Calculated properties

Sc4Co3Ga (P4/mmm) / DFT (r2SCAN) / modulus of elasticity in shear: 64.8 GPa / Young's modulus: 158 GPa / Poisson's ratio: 0.22 / calculated density: 5.39 g/cm^3 / modulus of hydrostatic compression: 94.9 GPa / universal anisotropy: 0.02
NiPd4Pt (C2/m) / DFT (r2SCAN) / modulus of elasticity in shear: 64.7 GPa / Young's modulus: 175 GPa / Poisson's ratio: 0.35 / calculated density: 13 g/cm^3 / modulus of hydrostatic compression: 193 GPa / universal anisotropy: 0.78
1M-K3Co(CN)6 / DFT (r2SCAN) / modulus of elasticity in shear: 6.0 GPa / Young's modulus: 16.3 GPa / Poisson's ratio: 0.36 / calculated density: 1.92 g/cm^3 / modulus of hydrostatic compression: 19.1 GPa / universal anisotropy: 2.8 [experimental value: density 1.906 g/cm³ (monoclinic)]
Ce2Ge3O9 (P-1) / r²SCAN+U / modulus of elasticity in shear: 66.4 GPa / Young's modulus: 173 GPa / Poisson's ratio: 0.31 / calculated density: 6.16 g/cm^3 / modulus of hydrostatic compression: 144 GPa / universal anisotropy: 0.32
Y2AlSb (Amm2) / r²SCAN+rVV10 / modulus of elasticity in shear: 46.9 GPa / Young's modulus: 116 GPa / Poisson's ratio: 0.24 / calculated density: 5.31 g/cm^3 / modulus of hydrostatic compression: 74.3 GPa / universal anisotropy: 0.95
C11H12AgBrN2 (P-1) / r²SCAN+rVV10 / modulus of elasticity in shear: 6.3 GPa / Young's modulus: 16.5 GPa / Poisson's ratio: 0.30 / calculated density: 2.20 g/cm^3 / modulus of hydrostatic compression: 13.1 GPa / universal anisotropy: 1.5
tetragonal thallium monoselenide / r²SCAN+rVV10 / modulus of elasticity in shear: 15.3 GPa / Young's modulus: 39.4 GPa / Poisson's ratio: 0.29 / calculated density: 8.32 g/cm^3 / modulus of hydrostatic compression: 30.3 GPa / universal anisotropy: 0.29 [experimental value: density 8.2 g/cm³ (tetragonal), bulk modulus 26.8 GPa (TlSe type (TlSe I), polycrystal, 298 K, high-pressure X-ray diffraction)]
Ca(VO)2(PO4)2 (Fdd2) / r²SCAN+U / modulus of elasticity in shear: 73.9 GPa / Young's modulus: 185 GPa / Poisson's ratio: 0.25 / calculated density: 3.63 g/cm^3 / modulus of hydrostatic compression: 121 GPa / universal anisotropy: 0.35
C6H6LaNO8S (P-1) / r²SCAN+rVV10 / modulus of elasticity in shear: 17.7 GPa / Young's modulus: 46.2 GPa / Poisson's ratio: 0.30 / calculated density: 2.67 g/cm^3 / modulus of hydrostatic compression: 36.3 GPa / universal anisotropy: 3.7
LaMg4Ni (Pmma) / DFT (r2SCAN) / modulus of elasticity in shear: 17.9 GPa / Young's modulus: 47.6 GPa / Poisson's ratio: 0.33 / calculated density: 3.58 g/cm^3 / modulus of hydrostatic compression: 47.0 GPa / universal anisotropy: 7.2
C26H20B2Cl2N4O4 (P-1) / r²SCAN+rVV10 / modulus of elasticity in shear: 5.4 GPa / Young's modulus: 14.2 GPa / Poisson's ratio: 0.33 / calculated density: 1.54 g/cm^3 / modulus of hydrostatic compression: 12.3 GPa / universal anisotropy: 5.7
MnCrTi(PO4)3 (R3c) / r²SCAN+U / modulus of elasticity in shear: 67.1 GPa / Young's modulus: 175 GPa / Poisson's ratio: 0.30 / calculated density: 3.32 g/cm^3 / modulus of hydrostatic compression: 146 GPa / universal anisotropy: 0.03